α-cristobalite SiO2(101) with a single-silanol density of 4.9 nm⁻², band of the antisymmetric Sn-O stretch of OH bonded to Sn (one mode per cell) at the reacting site before the step Sn-O-H* + HfCl4 → Sn-O-HfCl3* + HCl (earlier: SnCl4 binds at O-H and loses Cl as HCl, then H2O replaces the grafted group's Cl with OH, releasing HCl (three times)), 1.6 nm² supercell
functional: GGA-PBEsol
remark: not checked against measurements; rough, from few k-points
infrared intensity per cell, sum of the two in-plane polarizations: 200 km/mol